Simulation summary

compound; case; functional; remark; ¹¹⁵In quadrupolar coupling constant C_Q [MHz]; EFG asymmetry parameter η
glassy InGaZnO4; "In atom (bonded to 5 O; 3.59 Å from the defect) at an O vacancy (charge +2; the missing O was bonded to 2 In, 1 Ga and 1 Zn; nearest metals In at 2.3 Å, In at 2.3 Å, Zn at 2.5 Å, Ga at 2.9 Å and Ga at 3.2 Å)"; r²SCAN; "such values missed their lab check, which had only other elements; a learned potential made the glass"; 265; 0.56